Calculated properties

PW91 gives Pb2SnSSe2 (P3m1) (remark: doubtful: it includes the strain energy of another functional's geometry) a heat of formation of -0.52 eV per atom.
RPBE predicts that a sheet of NbWMo2S8 (Pm, monoclinic) (2-layer slab) has an E_vac − EF of 5.80 eV.
r²SCAN gives the (010) surface of HfZrN2 (C2/m) (6.4 Å film) (remark: doubtful: it includes the strain energy of another functional's geometry) an E_surf of 2.54 J/m².
MACE-MPA-0 (machine-learned potential) predicts that BaSrZrTiO6 (Pmm2, orthorhombic) (remark: doubtful: the cell and its end members may not have kept one structure) has a mixing enthalpy with respect to P4mm Ba2ZrTiO6 and P4mm Sr2ZrTiO6 of 3.953 meV per atom.
PBEsol predicts that AgTePS (Cc) has a polycrystalline shear modulus in the Voigt-Reuss-Hill approximation of 12.82 GPa and a Young's modulus (Voigt–Reuss–Hill average) of 32.63 GPa.
PBEsol predicts that ZnTlGaO4 (R3m, rhombohedral) has an a of 3.384 angstrom, a lattice parameter c of 25.95 angstrom, a ρ_calc of 7.814 g/cm^3, a mean nearest-neighbour (NN) spacing of 1.998 angstrom and a shortest interatomic distance of 1.934 angstrom.
PBE gives an eta-AuSn4(001) slab (Ccce, orthorhombic) (10.0 Å thin film) an E_vac − EF of 4.28 eV.
PBE predicts that Ba2PbTiO6 (Fm-3m) has an a of 8.348 angstrom.
PET-OMAD-S (machine-learned potential) gives a WTiSi2(010) slab (P-6m2, hexagonal) (4.5 Å thin film) an E_surf of 2.22 J/m².
PBE gives a Si5CGe4(100) slab (Imm2, orthorhombic) (3.7 Å thin film) (remark: doubtful: it includes the strain energy of another functional's geometry) an E_surf of 0.80 J/m².
PBEsol predicts that Lu6AlGaO12 (R-3, rhombohedral) has a calculated bandgap energy of 3.92 eV.
Experiment gives Ga (Cmce) a work function of 4.16 eV (mean of literature values, surface cleanliness less certain). r2SCAN+D3(BJ) gives a (010)-oriented surface of gallium (Ga) (Cmce, orthorhombic) (15.5 Å thin film) an E_vac − EF of 4.72 eV.
vdW-DF-cx predicts that VMo3S8 (Pm, monoclinic) (remark: doubtful: it includes the strain energy of another functional's geometry) has a heat of formation of -0.89 eV per atom.
PBE+D3(BJ) predicts that a sheet of W2MoS6 (Cm) (2 layers) has a mean nearest-neighbour (NN) spacing of 2.404 angstrom, an out-of-plane distance between the outermost atoms of 9.202 angstrom and an average interlayer spacing of 6.054 angstrom.
PBE+D3(BJ) predicts that a sheet of LuLaTe6 (Amm2, orthorhombic) (2-layer slab) has a mean nearest-neighbour (NN) spacing of 3.105 angstrom, an out-of-plane distance between the outermost atoms of 21.97 angstrom and an average interlayer spacing of 12.77 angstrom.
PET-OMat-S (machine-learned potential) predicts that a neutral Zr-on-Ni antisite defect in C16 Zr2Ni (Ni-rich environment, 24 atoms per supercell) has a formation energy of 2.56 eV.